Compound & Case & Theory & Remark & min. d(Ti–W), adsorbate Ti to surface W [angstrom] \\
\hline
adsorbed TiBr$_{4}$ on bare W(110) & adsorbed as the whole molecule, 0.88 per square nanometre & vdW-DF2 & partly dissociated, with a bond stretched by over 18%; at best metastable, as a reacted form is lower in r2SCAN+rVV10 & 2.68 \\